Computed values

compound, symmetry, expt., functional, result
AlReO4, P21/c, -, DFT-r2SCAN, crystallographic density Dx 7.93 g/cm3; energy above the convex hull of competing phases 7 meV per atom; E_coh per atom 6.12 eV/atom; DOS at the Fermi level 0.09 per eV per atom
Ni5Ta11O32, Cmmm, -, DFT-r2SCAN, crystallographic density Dx 8.55 g/cm3; energy above the convex hull of competing phases 19 meV per atom; E_coh per atom 6.91 eV/atom; DOS at the Fermi level 0.12 per eV per atom
beta-boron suboxide, -, B6O (R-3m): density 2.601 g/cm³, DFT-r2SCAN, crystallographic density Dx 2.63 g/cm3; energy above the convex hull of competing phases -41 meV per atom; E_coh per atom 6.47 eV/atom
Mg3W2O10, P42/mnm, -, r2SCAN+U, crystallographic density Dx 5.96 g/cm3; energy above the convex hull of competing phases 182 meV per atom
magnesium germanium phosphide, Pca21, "MgGeP2 (sphalerite, F-43m): density 2.92 g/cm³ (298 K, X-ray)", DFT-r2SCAN, crystallographic density Dx 2.99 g/cm3; energy above the convex hull of competing phases 6 meV per atom; E_coh per atom 3.49 eV/atom
TiTa4Re4Os, R-3m, -, DFT-r2SCAN, crystallographic density Dx 17.81 g/cm3; E_coh per atom 8.01 eV/atom; DOS at the Fermi level 0.198 per eV per atom
Zn2NiWRe2O14, P-31c, -, r2SCAN+rVV10, crystallographic density Dx 6.46 g/cm3; energy above the convex hull of competing phases 63 meV per atom; E_coh per atom 5.32 eV/atom
ordered Hg0.5Cd0.5BeTe2, I-4, -, r2SCAN+rVV10, crystallographic density Dx 6.30 g/cm3; energy above the convex hull of competing phases 16 meV per atom; E_coh per atom 2.87 eV/atom